| crystal | space group | system | method | remark | result |
|---|---|---|---|---|---|
| vitreous GeS2 | - | one Ar atom, most stable site in a single supercell, center 3.25 Å from the nearest unperturbed host atom, shortest guest–host distance d(Ar–Ge) = 3.40 Å, static | r²SCAN+rVV10 | a learned potential made the glass | highest harmonic frequency of the guest (host atoms fixed) 90 cm⁻¹; 2nd highest harmonic normal-mode frequency of the gas species with the glass network fixed 70 cm⁻¹; 3rd highest harmonic frequency of the guest (host atoms fixed) 50 cm⁻¹ |
| molecular H2 trapped interstitially in an amorphous In/Ga/Zn oxide, In:Ga:Zn = 2:3:1 | - | vs. gas-phase H2, Fermi level set to the CB edge | HSE06 (relaxed in HSE06) | a learned potential made the glass; not checked against measurements | σ(E_form) over void-adjacent sites (intact H2, q = 0) 0.15 eV |
| amorphous SiBCN with 8 at.% H (Si28B24N54C8H10 model) | - | reaction Si-N + H2 → Si-H + H-N of one molecule with one Si-N bond, at one 1.9 Å bond picked for a low product, with the attacked Si bonded to 3 N and 1 C, and the leaving N to 1 B and 2 Si at angles of 103° and 154° to the bond | PBE0-D3(BJ) on r²SCAN+rVV10 geometries | not checked against measurements; the glass is a bond-switching model; other bonds change too; this glass's gap and easiest reactions may be those of defects | ΔE(free molecule + empty glass → pre-reaction complex) 1.33 eV |
| gaseous NbOBr3⁺ | - | doublet, cation of: tribromooxoniobium | ωB97X-D3(BJ) | - | ZPVE 0.162 eV; lowest harmonic vibrational wavenumber 40 cm⁻¹; max. harmonic vib. freq. 1124 cm⁻¹ |
| individual Sr atom on a free-standing 1H-MoS2 membrane with a hole of one Mo atom and the six S atoms bonded to it | - | - | r²SCAN+rVV10 | not checked against measurements; the empty opening is metastable; leaving the opening costs more | through-sheet diffusion barrier from where the atom lands 1.35 eV |
| CCCCC(ads) → CCC(ads) + C2(ads) on RuAl(100) with Al termination | - | - | rev-vdW-DF2 | not checked against measurements | energy of reaction with all species adsorbed separately 0.95 eV |
| amorphous HfO2 and amorphous SiO2 between TiN(001) electrodes with 1.7 more O per nm² | - | N atom (bonded to 6 Ti at 2.09 to 2.13 Å; 3.0 Å from the defect's centre; 2.1 Å into the electrode from the electrode's outer plane against the amorphous HfO2) at O on N's site (4.2 Å into the electrode from the electrode's outer plane against the amorphous HfO2) in a stack | PBEsol ΔSCF on r²SCAN geometries | atoms' shifts narrowly missed their lab check; one small model of the interface | N 1s core-level binding energy referenced to EF and calibrated against one experimental peak 397.54 eV; shift in the nitrogen 1s binding energy from its average in the interior of the electrode in the structure without the defect 0.14 eV; initial-state N 1s CLS vs. the mean electrode-interior line without the defect 0.09 eV; screening contribution to the N 1s binding-energy shift, referenced to the average inside the electrode of the defect-free stack 0.05 eV |
| the gas-phase dissociative ionization e⁻ + SCl2 → SCl⁺ + Cl + 2 e⁻ | - | - | ωB97M-V//ωB97X-D3(BJ) | not checked against measurements | thermochemical threshold Eth(0 K) 12.21 eV |
| rutile GeO2 | P42/mnm | Zr on Ge's site, in the growth that favours it most, with chemical potentials relative to the elements of -5.92 eV for Zr and 0 eV for Ge | r²SCAN with HSE06 band edges | not checked against measurements | formation energy (charge 0, Fermi level at VBM) 1.64 eV; formation energy (EF = Eg/2) 1.64 eV |
| amorphous SiO2 after drying, with 1.4 free OH/nm² and exposed, strained Si centers | - | P atom (bonded to 3 O and C) of intact adsorbed BuPO3H2, at a coverage of 0.69/nm² | PBEsol ΔSCF on r²SCAN+rVV10 geometries | not checked against measurements; one small patch, and a learned potential made the glass; the surface is metastable, as it has a lower form; at best metastable, as a reacted form is lower | core-level P 2p3/2 binding-energy shift (relative to P bonded to 3 O and C in gaseous BuPO3H2) 1.26 eV |
| isolated system of one neutral gold atom and one neutral bismuth atom | - | lowest electronic state found, relative to the separated-atom limit | scalar-relativistic ωB97M-V | not checked against measurements; lacks spin-orbit coupling, which matters here | energy relative to the separated atoms at R = 1.2 Å 172.5 eV; energy relative to the separated atoms at R = 1.3 Å 112.8 eV; energy relative to the separated atoms at R = 1.4 Å 73.00 eV; energy relative to the separated atoms at R = 1.5 Å 46.65 eV; energy relative to the separated atoms at R = 1.6 Å 29.43 eV; energy relative to the separated atoms at R = 1.8 Å 10.73 eV |
| an extra Ca atom in amorphous Si3N4 | - | Fermi level at mid-gap | r²SCAN | not checked against measurements; a learned potential made the glass; no lower charge was tried; the guest binds to a flaw of the glass in some cells | lowest-energy charge state 0.00 e |
| Σ9 (111)/(-1-15) asymmetrical [1-10] tilt grain boundary in fcc gold | - | - | r²SCAN + Landauer transport | this method missed its lab check | area-specific resistance 0.246 fΩ m²; electron reflection coefficient R (mean), (111) side incidence 15.9 %; electron reflection coefficient R (mean), (-1-15) side incidence 19.1 %; area-normalized Landauer conductance 0.7112 ×10¹⁵ S/m² |
| amorphous InGaZnO4 of low density (5.53 g/cm³) | - | O atom (bonded to 1 Ga and 2 Zn; 3.45 Å from the defect) at an O vacancy holding one H (charge +1; as H on metal; the missing O was bonded to 1 Ga and 2 Zn; nearest metals Ga at 1.7 Å, Zn at 2.0 Å, Ga at 3.0 Å, Zn at 3.1 Å and Ga at 3.7 Å) | LAK on r²SCAN geometries | such values missed their lab check; a learned potential made the glass | ¹⁷O C_Q -5.10 MHz |
| amorphous oxide with a metal composition of In:Ga:Zn = 3:1:2 | - | Zn atom (bonded to 4 O; 3.52 Å from the defect) at an O vacancy holding two H (charge +2; as one H on metal and a hydroxyl; the missing O was bonded to 1 In, 1 Ga and 2 Zn; nearest metals Zn at 1.7 Å, Ga at 2.0 Å, Zn at 2.1 Å, In at 3.0 Å and Ga at 3.4 Å) | LAK on r²SCAN geometries | such values missed their lab check; a learned potential made the glass; includes a lasting rearrangement of the glass | ⁶⁷Zn quadrupolar coupling constant C_Q 20.7 MHz |
| monoclinic HfO2(-111) hydroxylated to 2.3 bridged and 2.3 terminal OH groups/nm² | - | C atom (in C2H5Zn; bonded to 2 H, C and Zn) of the adsorbed product of the step O-H* + ZnEt2 → O-ZnEt* + C2H6, at a coverage of 0.76/nm² | r²SCAN on r²SCAN+rVV10 geometries | the product may have lower forms | ground-state q_Bader(C) -0.24 e; Q_Bader of C (final state, incl. core-hole charge) -1.13 e; number of electrons gained by the adsorbate on core-hole formation from Bader analysis, which overestimates the charge transfer 0.17 |
| Si0.5Ge0.5(100)-2×1 with 1 ML of H (one on every dimer atom) | - | O atom (in ClMoO2; bonded to Mo; one of 2 alike) of the adsorbed product of the step Si-H* + MoO2Cl2 → Si-MoO2Cl* + HCl, at a coverage of 0.82/nm² | PBEsol ΔSCF on r²SCAN+rVV10 geometries | its lab check passed, but had no case like this; one random arrangement of the alloy; the product may have lower forms; less sure, as electrons probably drifted into a level that the hole pulls down | binding energy Eb of the oxygen 1s level with respect to the vacuum level of the surface without adsorbates (calibrated to one measured line) 535.15 eV |
| zinc-blende GaP | F-43m | V on Ga's site, neutral, 2 unpaired electrons, 1e20 defects/cm³ | PBEsol (partly with r²SCAN force constants) + T-matrix and Boltzmann transport | the same calculation in r2SCAN missed its lab check; leaves out scattering by the defect's spin or reorientation; from a small supercell, whose images affect the defect strongly | reduction in lattice thermal conductivity at 300 K 41 %; 300 K thermal resistivity rise due to defects 7.2 m K/kW |
| reaction [ScCl(H2O)7]²⁺ ⇌ [ScCl(OH)(H2O)4]⁺ + 2 H2O + H⁺ in aqueous solution | - | - | ωB97M-V/SMD//B3LYP-D4 with no outer waters and a literature proton hydration energy | this method missed its lab check; the method's mean absolute error on like measurements is 4.1 log units | acid dissociation constant (pKa) at 25 °C -4.3; standard Gibbs free energy of reaction at 25 °C -24.7 kJ mol⁻¹ |
| Te-doped t-Hf0.5Zr0.5O2 (P42/nmc, 3.12% Te on cation sites) | - | fully relaxed Zr16Hf15TeO64 supercell, one special quasi-random structure | r²SCAN+rVV10 | not checked against measurements | bulk modulus (Voigt–Reuss–Hill average) 182 GPa; VRH shear modulus 66 GPa |
| reaction MoO2Cl2* + H* → MoO2Cl* + HCl* on Mo/Si-terminated tetragonal MoSi2(110) | - | - | RPBE//rev-vdW-DF2 | this method puts whole depositions too far uphill | energy of reaction with all species adsorbed separately 1.02 eV |
| gas-phase DI process e⁻ + SiH3(NC4H8) → 2e⁻ + SiH3⁺ + NC4H8 | - | ligand: pyrrolidino | r²SCAN-D4//ωB97X-D3(BJ) | not checked against measurements | thermochemical threshold Eth(0 K) 11.73 eV |
| clean Mo(110) | - | MoO2Cl2 adsorbed on a full inhibitor layer of butanal (bound by butanal → C4H7O* + ½ H2; 5.9 per nm²), slab cell with a surface area of 1.54 nm² | r²SCAN+rVV10 | it binds more strongly between the inhibitors; the adsorbed precursor is ionized, so this holds only at about one per cell | shortest distance from the molecule's Mo to an inhibitor's C 3.68 angstrom; height of the precursor Mo atom above the topmost heavy atom of the undisturbed layer 1.3 angstrom; net QTAIM (Bader) charge of the adsorbed species -0.43 e |
| amorphous Ga-Zn mixed oxide with a molar Ga-to-Zn ratio of 5:1 | - | O atom (bonded to 3 Ga; 2.64 Å from the defect) at an O vacancy (charge +2; the missing O was bonded to 1 Ga and 2 Zn; nearest metals Ga at 2.3 Å, Zn at 2.9 Å, Ga at 2.9 Å, Zn at 2.9 Å and Ga at 3.3 Å) | LAK on r²SCAN geometries | such values missed their lab check; a learned potential made the glass | ¹⁷O C_Q 6.14 MHz |
| aqueous Si–Si hydrolysis of the silicon model cluster SiF3–SiH3 | - | pure water, 3 explicit water molecules added, via the associative pathway | r²SCAN-D4/SMD//B3LYP-D4 | this method missed its lab check | Δ‡G at 25 °C (greatest increase from the reactants or any preceding local minimum) 87.8 kJ mol⁻¹; log10 k (Eyring, per bond, k in s⁻¹, 25 °C, pure water) -2.6 |
| rutile polymorph of TiO2 | - | (111) film at -3% biaxial strain, space group Cm, the ideal rutile cell's axes a ≤ b | PBEsol | not checked against measurements | lattice parameter along the a axis 4.499 angstrom; cell length b 4.499 angstrom; c lattice parameter 2.954 angstrom; Vf.u. 29.85 Å3; maximum deviation from 90° of the angles between lattice vectors 2.1 ° |
| CH2C(O)CHCC adsorbed on Ru(10-11) | - | - | RPBE//rev-vdW-DF2 | the same calculation in rev-vdW-DF2 missed its lab check | ΔEf (vs. CH4(g), H2O(g), H2(g)) 6.50 eV |
| CH3CH adspecies on the Si termination of CoSi2(111) | - | - | r²SCAN+rVV10//rev-vdW-DF2 | the same calculation in rev-vdW-DF2 missed its lab check | E_f (vs. CH4(g), H2(g)) 1.42 eV |
| gaseous TiHCl | - | name: chlorohydridotitanium | r²SCAN-D4//ωB97X-D3(BJ) | not checked against measurements | vertical ionization energy 8.02 eV; adiabatic ionization energy 7.73 eV; vertical electron affinity EA_v 0.80 eV |
| decomposition of surface-bound CH3CH2CH2 to surface-bound CH3CHCH2 and hydrogen adatom on W(110) | - | - | rev-vdW-DF2 | - | C-H bond length in the transition state (breaking bond) 1.52 angstrom; TS imaginary mode frequency with a frozen slab (absolute value) 960 cm⁻¹; net atomic Bader charges summed over the adsorbate in the transition state -0.67 e; ZPVE correction to the forward barrier height -0.13 eV |
| CF3OCFCF⁺ + F + 2e⁻ channel in electron ionization of gas-phase CF3OCF=CF2 | - | parent molecule: perfluoro(methyl vinyl ether) | B2GP-PLYP-D3(BJ)//ωB97X-D3(BJ) | this method's mean absolute error is over its lab check's limit; a ground state's spin is unsure | thermochemical threshold Eth(0 K) 14.86 eV |
| Pd2Al3 | P-3m1 | Pd-Al divacancy | r²SCAN + transition-state theory with r²SCAN vibrations | this method missed its lab check on diffusion in compounds; a lower path may exist; an unusually large prefactor, for which the harmonic approximation is untested | base-10 logarithm of the c-axis defect diffusivity in cm²/s at 300 °C -14.0 |